First-principles data

With GGA-PBEsol, we obtain for NaCuAsO4 [I-4, No. 82] a net spin moment of 0.14 Bohr magnetons per atom.
Calculations on CaMgSeS [Amm2] (-2.4% uniaxial strain along [010]) with r²SCAN yield an atomic volume of 23.6 Å³/atom.
With HISS+SOC, we obtain for CuAl7 [C2/m] a theoretical energy gap of 0.00 eV.
Calculations on ScRuGa [P-62m, No. 189] with PET-OMat-S (machine-learned potential) yield an elastic constant C44 of 60.06 GPa, a Hill-averaged Poisson ratio of 0.338, an aggregate compressional wave velocity VP of 5.235 km/s, a speed of sound (shear waves, polycrystal) of 2.590 km/s and a Debye temperature (elastic) of 339.4 K.
With HISS, we obtain for LaAlSeS [Pm, No. 6] (biaxially strained by +0.8% in the (001) plane) an atomic volume of 23.9 Å³/atom.
Calculations on Mg4SSe2Te [Pmm2, No. 25] with TASK (remark: doubtful) yield a directional harmonic mean hole mass ⟨1/mh*⟩⁻¹ of 0.740 m_0.
Calculations on BaYS2F [P4/mmm, No. 123] with rMGGAC yield an electron effective mass of 0.40 m_0.
Calculations on AlGa3GeSb2Te [Cm, No. 8] with HSE06 yield a theoretical energy gap of 0.90 eV.
With LDA, we obtain for Ta2MoLi [P4/mmm] an electronic density of states near the Fermi level (within about 0.2 eV) of 0.771 states/eV per atom and a mean Fermi velocity ⟨vF⟩ of 3.876 10⁵ m/s.
With GGA-PBEsol, we obtain for Pt10InSn [C2/m, No. 12] an atomic volume of 15.7 Å³/atom.
With GGA-PBEsol, we obtain for Ba2HfPdO6 [Fm-3m, No. 225] a lowest Γ-point phonon frequency excluding acoustic modes (imaginary reported as negative) of 119.6 cm⁻¹ and a birefringence (ne − no) of 0.000.
Calculations on Zr2Sn3S7Se3 [P3m1, No. 156] with r2SCAN+D3(BJ) yield an electron effective mass of 0.57 m_0.
Calculations on SrCaO2 [R-3m, No. 166] with GGA-PBEsol yield a lowest Γ-point phonon frequency excluding acoustic modes (imaginary reported as negative) of 137.9 cm⁻¹, an orientation-averaged phonon thermal conductivity at room temperature of 7.717 W m⁻¹ K⁻¹, a lattice thermal conductivity perpendicular to the c axis at room temperature of 7.775 W m⁻¹ K⁻¹, a c-axis lattice thermal conductivity at room temperature of 7.602 W m⁻¹ K⁻¹, a κl,avg (300 K, no isotope scattering) of 7.764 W m⁻¹ K⁻¹ and an orientationally averaged electronic relative permittivity εr,∞ of 3.894.
Calculations on Ag4H3F [I4/mmm] with WC (remark: doubtful: it includes the strain energy of another functional's geometry) yield a formation energy from the elements of 0.03 eV per atom.
With MACE-MPA-0 (machine-learned potential), we obtain for B20 CoSi [P2_13, No. 198] (+3% uniaxial strain parallel to [111]) a lowest Γ-point phonon frequency excluding acoustic modes (imaginary reported as negative) of 163.2 cm⁻¹.
Calculations on ScGaCO [R-3m, No. 166] with SevenNet-0 (machine-learned potential) yield a bulk modulus of 150 GPa.
With HSE06+BSE, we obtain for RbCN [Pmmn, No. 59] an EB of the lowest-lying direct exciton of 3.380 eV, an optical gap (lowest bright exciton) of 3.772 eV and a BSE refractive index at 589 nm of 1.559.
Calculations on VFe3 [Pm-3m, No. 221] (+1% uniaxial strain parallel to [111]) with r²SCAN (remark: doubtful) yield a lowest Γ-point phonon frequency excluding acoustic modes (imaginary reported as negative) of 173.9 cm⁻¹.
With MACE-MPA-0+D3(BJ) (machine-learned potential), we obtain for CsSbO2 [C2/c] (remark: doubtful: it relaxed to a cell whose proportions differ from the given one's by over 8%) a formation energy from the elements of -1.71 eV per atom.
With PET-OMat-S (machine-learned potential), we obtain for ZnAl2B6 [P6/mmm, No. 191] a lowest Γ-point phonon frequency excluding acoustic modes (imaginary reported as negative) of 156.6 cm⁻¹.
Calculations on RhCuAl [P-3m1, No. 164] with GGA-PBEsol yield a ρ0 × λ (∥ c) of 10.90 10⁻¹⁶ Ω m².
With GGA-PBEsol, we obtain for B6Sb5P [P31m, No. 157] (+3% [11-20]/[0001] shear strain) (remark: doubtful) an ε(0) of 11.8.
With HSE03, we obtain for TaSiP [P4/nmm, No. 129] a theoretical energy gap of 0.00 eV.
Calculations on VInO2 [R-3m, No. 166] with r2SCAN+D3(BJ) (remark: doubtful: the cells may be in different spin or electronic states, so their differences needn't come from the stated change) yield a formation energy from the elements of -2.00 eV per atom.